DFT results

the reaction cyclo[CCHCHCHCH]* + O* → cyclo[CCCHCHCH]* + OH* on Ru(10-11); rev-vdW-DF2 (remark: not checked against measurements); ΔEr (each adsorbed species calculated separately) 0.49 eV
HN(CH₃)₂* → N(CH₃)₂* + H* step on the Al-terminated γ-TiAl(110) slab; r2SCAN+rVV10//rev-vdW-DF2 (remark: not checked against measurements; the slab's lower magnetic state isn't used); ΔEr (each adsorbed species calculated separately) -0.34 eV
the reaction CCCC* → CCC* + C* on Si-terminated PtSi(011) (axes b < a < c); rev-vdW-DF2 (remark: not checked against measurements; the surface itself rearranges); ΔEr (each adsorbed species calculated separately) 2.14 eV
dissociation of adsorbed HI into adsorbed H and I on Cu(111); optB88-vdW//rev-vdW-DF2 (remark: not checked against measurements); ΔEr (each adsorbed species calculated separately) -1.54 eV
bare C54-TiSi2(001), reaction [C4H10O3P]* + Ru(tmm)(CO)3 → [C4H10O3P]Ru(tmm)(CO)2* + CO (Ru(tmm)(CO)3 = tricarbonyl(trimethylenemethane)ruthenium) at a full inhibitor layer of butylphosphonic acid (bound by BuPO3H2 → PC4H10O3* + H*; 3.8 per nm²), less one molecule per cell,, 1.57 nm² cell; r2SCAN+rVV10 (remark: not checked against measurements; the slab has a lower form); reaction energy from the separated reactants to the adsorbed products 0.59 eV; energy of the separated products relative to the separated reactants 0.76 eV
elementary step SiHCl₃* + * → SiHCl₂* + Cl* on W(110); rev-vdW-DF2 (remark: not checked against measurements); ΔEr (each adsorbed species calculated separately) -2.84 eV
carbon-depositing step CCC* → C2* + C* on the (211) face of rhodium; r2SCAN+rVV10//rev-vdW-DF2 (remark: not checked against measurements; the slab's lower magnetic state isn't used); ΔEr (each adsorbed species calculated separately) -1.13 eV
Si(100)-(2×1), with one H on each dimer atom, reaction BuSH → SBu* + H* (by S-H scission, opening one of the surface's Si-Si bonds; BuSH = butanethiol), 1.18 nm² cell; r2SCAN+rVV10 (remark: not checked against measurements); reaction energy from the separated reactants to the adsorbed products -0.84 eV
reaction Mo(N(CH3)2)* → Mo(CH3NCH2)* + H* on Mo(110); r2SCAN+rVV10//rev-vdW-DF2 (remark: this method puts whole depositions too far uphill); ΔEr (each adsorbed species calculated separately) -0.87 eV
amorphous TiO₂ film surface with an areal OH density of 4.1/nm², reaction [C2H5O]* + Ru(EtCp)2 → EtCp* + [C2H5O]Ru(EtCp) (Ru(EtCp)2 = bis(ethylcyclopentadienyl)ruthenium) at a full inhibitor layer of ethanol (bound by EtOH + OH* → C2H5O* + H2O; 4.1 per nm²), 1.46 nm² surface unit cell; r2SCAN+rVV10 (remark: not checked against measurements; one patch of a glass that a learned potential made); energy of the separated products relative to the separated reactants 2.57 eV
Co(cyclo-CCHCHCHCH)(CO)₂* → Co(CO)₂* + cyclo-CCHCHCHCH* on Co(0001); RPBE//rev-vdW-DF2 (remark: this method puts whole depositions too far uphill); ΔEr (each adsorbed species calculated separately) 0.43 eV
Cl atom transfer from adsorbed SiCl₂I to the Si-terminated NbSi₂(101̄2) surface, leaving SiClI*; RPBE//rev-vdW-DF2 (remark: not checked against measurements); ΔEr (each adsorbed species calculated separately) -0.22 eV